Calculated properties

* Cs$_2$Al$_2$Sb$_2$O$_7$ (space group P$\bar{3}$m1): r²SCAN crystal density 4.59 g/cc, energy above the convex hull of competing phases 51 meV/atom, atomisation energy per atom 4.85 eV per atom
* KAs (space group P2$_1$2$_1$2$_1$): r²SCAN+rVV10 crystal density 3.10 g/cc, energy above the convex hull of competing phases -26 meV/atom, atomisation energy per atom 2.58 eV per atom
* NaAlSe$_2$ (space group I$\bar{4}$2d): r²SCAN crystal density 3.30 g/cc, energy above the convex hull of competing phases -61 meV/atom, atomisation energy per atom 3.66 eV per atom
* Th$_2$AgAl$_3$ (space group P6/mmm): r²SCAN crystal density 7.75 g/cc, energy above the convex hull of competing phases 16 meV/atom, atomisation energy per atom 4.65 eV per atom, total DOS at the Fermi energy 0.60 per eV per atom
* FePS (space group P2$_1$/c): r²SCAN crystal density 4.99 g/cc, atomisation energy per atom 4.17 eV per atom [lab value: density 4.84 g/cm³ (arsenopyrite type, 298 K, X-ray density)]
* Ru$_2$SiS$_4$ (space group Fd$\bar{3}$m): r²SCAN crystal density 5.05 g/cc, energy above the convex hull of competing phases 294 meV/atom, atomisation energy per atom 4.57 eV per atom
* MnNb$_2$O$_7$ (space group C2/c): r²SCAN+U crystal density 5.30 g/cc, energy above the convex hull of competing phases 46 meV/atom
* KAlTe$_2$ (space group I4/mcm): r²SCAN+rVV10 crystal density 4.21 g/cc, energy above the convex hull of competing phases -85 meV/atom, atomisation energy per atom 3.37 eV per atom